DFT results

amorphous Ga$_{2}$O$_{3}$, Ga atom (bonded to 4 O; 3.40 Å from the defect) at an O vacancy (charge +2; the missing O was bonded to 3 Ga; nearest metals Ga at 2.1 Å, Ga at 2.1 Å, Ga at 2.3 Å, Ga at 2.7 Å and Ga at 3.1 Å) by LAK on r²SCAN geometries (remark: such values missed their lab check; a learned potential made the glass) -> C_Q(⁷¹Ga) -24.1 MHz
tantalum–iridium neutral-atom pair in isolation, pair energy minus the sum of the isolated-atom energies, lowest state found by scalar-relativistic LDA (remark: not checked against measurements; lacks spin-orbit coupling, which matters here) -> potential energy of interaction with the atoms 1.1 Å apart 161.7 eV, potential energy of interaction with the atoms 1.2 Å apart 95.09 eV, potential energy of interaction with the atoms 1.3 Å apart 54.29 eV, potential energy of interaction with the atoms 1.4 Å apart 28.86 eV, potential energy of interaction with the atoms 1.5 Å apart 13.17 eV, potential energy of interaction with the atoms 1.6 Å apart 3.559 eV
non-crystalline In-Ga oxide of metal composition In:Ga = 1:5, O atom (neighbours Ga at 1.85 Å (which has 3 O), Ga at 1.93 Å (5 O), Ga at 2.04 Å (6 O); 3.45 Å from the defect) at interstitial H (charge 0; as a hydroxyl; nearest metals Ga at 2.1 Å, Ga at 2.4 Å, In at 2.7 Å, Ga at 2.7 Å and Ga at 3.3 Å) by r²SCAN (remark: not checked against measurements; a learned potential made the glass; this form is never the stable one in HSE06) -> isotropic component of the ¹⁷O hyperfine tensor -51.2 MHz, ¹⁷O hyperfine principal value (smallest in magnitude) -39.0 MHz, intermediate-magnitude ¹⁷O A-tensor principal component -39.5 MHz, principal ¹⁷O hyperfine coupling constant of largest magnitude -75.2 MHz
V_O in amorphous Ga-Zn-O (Ga:Zn = 1:5 at. ratio), number of atoms: 150, sample index: 7 by HISS + transition-state theory with r²SCAN prefactors (remark: a learned potential made the glass; not checked against measurements; corrected for the glass's own relaxation) -> log₁₀(D / cm² s⁻¹) in charge state +2 at 100 °C -24.4, log₁₀(D / cm² s⁻¹) in charge state +2 at 200 °C -19.6, log₁₀(D / cm² s⁻¹) in charge state +2 at 300 °C -16.4, log₁₀(D / cm² s⁻¹) in charge state +2 at 400 °C -14.2
O vacancy near the interface of monoclinic ZrO$_{2}$ with its (001) face on amorphous SiO$_{2}$, site 5.9 Å inside monoclinic ZrO$_{2}$, counted from interface 1, coordinated to 3 Zr by TASK (remark: one site in one model; the same calculation in HSE06 missed its lab check) -> (+2/+1) charge transition level above the VBM of monoclinic ZrO$_{2}$ 3.27 eV, (+1/0) charge transition level above the VBM of monoclinic ZrO$_{2}$ 3.75 eV, (0/-1) charge transition level above the VBM of monoclinic ZrO$_{2}$ 4.70 eV
chromium–krypton neutral-atom pair in isolation, lowest state found, head-on (180° c.m. scattering), c.m. energies by scalar-relativistic LDA (remark: not checked against measurements) -> classical turning point at 1000 eV 0.562 Å, classical turning point at 3000 eV 0.3897 Å
anatase TiO2 with 1 Al for Ti and 1 V for Ti in 8 formula units, lowest arrangement found, stress-free, space group P2, the ideal anatase cell's axes a ≤ b, single domain at 0 K and fixed strain by r²SCAN+rVV10 with PBEsol's Born charges and ε∞ (remark: this method missed its lab check; functionals disagree on whether it's polar; the cell is polar, so this may be a frozen ferroelectric's response) -> average static dielectric constant 55.6, static dielectric constant along a 66.1, b-axis static dielectric constant 66.1, static permittivity ε$_{c}$ 34.7
reaction CHC* → CH* + C* on Ru(0001) precovered with 3.9 CN per nm², in-plane cell area 1.02 nm² by r²SCAN+rVV10//rev-vdW-DF2 (remark: not checked against measurements) -> reaction energy with each species adsorbed separately -0.20 eV
the (31-41) twin boundary in AlB2-type TiB2 by r²SCAN -> r$_{max}$ of interstitial sites (site centre to nearest nucleus) 1.98 Å
gas-phase reaction NH2Cl → NH2 + Cl by CCSD(T)//PBE0-D3(BJ) (remark: not checked against measurements) -> bond strength as the dissociation enthalpy at T = 298 K 246.8 kJ mol⁻¹
hydroxylated ZrO$_{2}$(-111) in the monoclinic phase, with 4.5 bridging OH/nm², reaction OH* + Hacac → acac* + H2O (Hacac = acetylacetone (enol)), A = 1.33 nm² per cell by ωB97M-V//r²SCAN+rVV10 (remark: not checked against measurements) -> reaction energy from the separated reactants to the adsorbed products -1.59 eV, overall energy change of reaction from isolated reactants to isolated products -0.48 eV, overall reaction energy, separated reactants to separated products (annealed surface) -0.65 eV, energy cost of desorbing the volatile by-product 1.12 eV
first TS on the Si-N cleavage pathway for H$_{2}$F$_{3}$⁻ attack on the silicon nitride model cluster Si(NH$_{2}$)$_{2}$(OH)-NHSiH$_{3}$ (solvent: water), 3 further explicit waters, etchant at 1 mol/L, associative path; at this point: Si-F forms by B3LYP-D4/C-PCM -> Si–N distance to the leaving group 1.698 Å, imaginary frequency magnitude 123 cm⁻¹, Si-F distance (forming bond) 2.458 Å, angle of the bond being formed to the leaving-group bond 79 degrees
non-crystalline In–Ga–Zn oxide with [In]:[Ga]:[Zn] = 2:3:1, In atom (bonded to 5 O; 3.29 Å from the defect) at an O vacancy (charge +2; the missing O was bonded to 1 In, 1 Ga and 1 Zn; nearest metals In at 2.8 Å, Zn at 2.9 Å, Ga at 3.1 Å, In at 3.3 Å and Ga at 3.5 Å) by r²SCAN (remark: such values missed their lab check, which had only other elements; a learned potential made the glass; includes a lasting rearrangement of the glass; the sign means little, as η is near 1) -> QCC C_Q for In-115 -160 MHz, EFG asymmetry parameter η 0.90
single Cr atom on freestanding 1H-phase WS$_{2}$ monolayer with two S vacancies on opposite faces at nearest sites by r²SCAN+rVV10 (remark: this method missed its lab check) -> binding energy at the most stable site, relative to the free atom (positive = bound) 2.41 eV, E$_{TS}$ (through-sheet penetration, free atom = 0) 1.30 eV, energy change on moving one Cr atom from the bulk to its most stable site 1.34 eV, E$_{f}$ of the penetration transition state (μ_Cr = bulk Cr) 5.05 eV, most favourable site energy, adatom on the perfect sheet taken as zero -1.37 eV, saddle-point energy for permeation through the sheet, relative to an adatom on the pristine sheet 2.34 eV
clean monoclinic HfO$_{2}$(-111) surface, surface O atom (bonded to Hf, and to Hf of the adsorbate; 0.4 Å above the adsorbate-free surface's top heavy atom) beside the adsorbed product of the step HfCl3* → HfCl2* + Cl* (earlier: HfCl4 dissociates at its bond to Cl), surface coverage 0.76 nm⁻² by r²SCAN+rVV10 (remark: the product may have lower forms) -> O–Hf bond length 1.99 Å, O–Hf bond length to the adsorbate 1.91 Å
amorphous In-Ga oxide (In:Ga = 2:1), O atom (bonded to 3 In; 3.15 Å from the defect) at interstitial H (charge -1; as a hydroxyl; nearest metals Ga at 2.4 Å, In at 2.7 Å, In at 2.8 Å, In at 2.8 Å and In at 3.2 Å) by r²SCAN (remark: not checked against measurements; a learned potential made the glass; it may ionize in a larger cell; metals trap two of the electrons, and in HSE06 such forms are almost never as stable as charge +1; without the cell's charged background, about 0.2 eV higher per unit of positive charge; with the core hole its sign may differ) -> initial-state oxygen 1s core-electron binding energy minus its mean value in the film without defects -0.50 eV, ΔE$_{B}$(O 1s, initial state) with respect to the same site in the defect-free cell 0.10 eV
Mo((CH3)3CN)2(N(CH3)2)2 adsorbed on Si-terminated tetragonal MoSi2(112) precovered with 15.7 Si per nm², 1.65 nm² cell by rev-vdW-DF2 (remark: this method missed its lab check on clean surfaces; the surface itself rearranges; the layer rearranges into a lower form than its reference; the search may have missed a lower arrangement of the layer; the layer is metastable; it binds differently on the clean surface) -> ΔE$_{ads}$ relative to the clean surface (positive = weaker adsorption) 0.31 eV
Cu$_{2}$O(100) slab with 5.6 bridge-bonded OH per nm² (native Cu oxide model), reaction O-H* + MoCl5 → O-MoCl4* + HCl at a full inhibitor layer of butanethiol (bound by BuSH + OH* → C4H9S* + H2O; 5.6 per nm²), less one molecule per cell,, lateral cell area 1.43 nm², under 10 Pa of gas by transition-state theory on r²SCAN+rVV10 (remark: not checked against measurements; with estimated vibrations) -> log10(r$_{net}$ / s⁻¹) per site at 250 °C, competing reactions neglected 2.4, log10(r$_{net}$ / s⁻¹) per site at 400 °C, competing reactions neglected 3.3, log10(r$_{net}$ / s⁻¹) per site at 550 °C, competing reactions neglected 2.6
methylated amorphous SiO2 (a model of SiOCH), with 2.8 Si-CH3 and 1.4 OH per nm², reaction O-H* + MoCl5 → O-MoCl4* + HCl at a full inhibitor layer of bis(dimethylamino)dimethylsilane (bound by SiMe2(NMe2)2 + H* → SiC4H12N* + C2H7N; 0.7 per nm²), 1.45 nm² cell by HSE06-D3(BJ)//r²SCAN+rVV10 (remark: not checked against measurements; its electronic state is in doubt; one patch of a glass that a learned potential made; the slab may have a lower form) -> TS energy relative to separated reactants 1.66 eV, inhibitor-induced shift in transition-state energy (inhibited minus uninhibited surface, each at its best site) 1.89 eV
rutile TiO2 with 4 Hf for Ti in 8 formula units, one quasi-random cell, stress-free, space group Cm, the ideal rutile cell's axes a ≤ b by PBEsol on r²SCAN+rVV10 geometries (remark: this method missed its lab check) -> optical dielectric constant along the a axis 5.67, ε$_{∞}$ along b 5.67, cc component of the high-frequency dielectric tensor ε$_{∞}$ 6.59
[In(C$_{2}$H$_{8}$N$_{2}$)$_{2}$(H$_{2}$O)$_{2}$]³⁺(aq), octahedral, singlet, ligand bound by 4 amine N; ligand, in any protonation state: ethylenediamine by ωB97M-V/SMD//B3LYP-D4 with no outer waters -> intrinsic atomic orbital partial charge on indium 1.55 e, mean intrinsic atomic orbital charge per ethylenediamine ligand 0.55 e, average net charge per water ligand from IAO population analysis 0.17 e, highest IAO charge on any H atom 0.439 e
(100)-(2×1) Si$_{0.5}$Ge$_{0.5}$ with one Cl on each dimer atom, etch step (*Si)SiCl3 → *SiCl + SiCl2(g) (SiCl2 leaving; once the site has reacted with 2 HCl), surface area of 1.22 nm² per cell by r²SCAN+rVV10 (remark: includes the strain of a crowded layer; one random arrangement of the alloy) -> r(Si-Cl) at the TS, bond formed 2.15 Å, Si-Cl separation at the saddle point (bond broken in the reaction) 2.92 Å, Si-Si interatomic distance at the saddle point, a bond the reaction breaks 2.97 Å, lower bound on the imaginary frequency of the transition state 75 cm⁻¹
AlCl3 on amorphous Si3N4 bearing F and NH at 4.3 and 4.3 per nm², respectively, undissociated, 0.86 molecules/nm² by CCSD(T)-corrected RPA+rSE//r²SCAN+rVV10 (remark: not checked against measurements; one small patch, and a learned potential made the glass; counts from the monomer, though the vapour can be largely dimers; the surface is metastable, as it has a lower form) -> E$_{ads}$ (negative for stable adsorption) -1.67 eV
adsorbed HCOOH on Rh(211) by r²SCAN+rVV10//rev-vdW-DF2 (remark: the same calculation in rev-vdW-DF2 missed its lab check; the slab's lower magnetic state isn't used) -> adsorption energy (negative values indicate binding) -1.19 eV, formation energy (gas-phase references: H$_{2}$O, CH$_{4}$, H$_{2}$) 1.06 eV